{"formula": "rhombohedral C16H13N3O3", "sg": "R3, #146", "xc": "r2SCAN + spin-orbit coupling", "valence spin splitting [meV]": 2, "conduction spin splitting [meV]": 1}
{"formula": "orthorhombic VW3Cr2B4", "sg": "Amm2, #38", "xc": "r²SCAN", "unscreened plasma energy of free electrons [eV]": 4.59, "least unscreened plasma energy over polarisations [eV]": 4.04, "lowest plasmon [eV]": 9.74, "sunlight absorbed by an opaque piece [%]": 38, "daylight through a 10 nm film [%]": 20, "width of hyperbolic range [eV]": 0.00}